BeHg4Se5 (I-4) by HISS+SOC → calculated minimum direct band gap 0.854 eV
Co2PdPt5 (I4/mmm, No. 139) by EAM (force field) → mean atomic volume 13.9 Å^3/atom
Ca2PdCuP2 (P-6m2, No. 187) by MACE-MPA-0 (machine-learned potential) → mean atomic volume 19.5 Å^3/atom
W3MoS4O4 (Pm, No. 6) by r2SCAN+D3(BJ) → E_f -1.49 eV/atom